DFT (r2SCAN) predicts that P on C's site next to Ti on Si's site in 4H-SiC in P63mc (4H polytype, charge +1, on the C site with 4 Si at 1.89 Å and the Si site with 4 C at 1.88 to 1.89 Å) (remark: such values missed their lab check) has an initial-state C 1s core-level binding-energy shift relative to the perfect crystal, averaged over 3 atoms 2.3 Å from the defect center of 0.04 eV, an initial-state Si 2p core-level binding-energy shift relative to the perfect crystal, averaged over 3 atoms 2.9 Å from the defect center of 0.33 eV, an initial-state C 1s core-level binding-energy shift relative to the perfect crystal, averaged over 4 atoms 3.4 Å from the defect center of 0.36 eV, an initial-state chemical shift of the carbon 1s binding energy for one atom 3.5 Å from the centre of the defect, referenced to the perfect lattice of 1.37 eV, an initial-state Si 2p core-level binding-energy shift relative to the perfect crystal, averaged over 3 atoms 3.6 Å from the defect center of 0.49 eV and an initial-state C 1s core-level binding-energy shift relative to the perfect crystal, averaged over 2 atoms 4.3 Å from the defect center of 0.42 eV.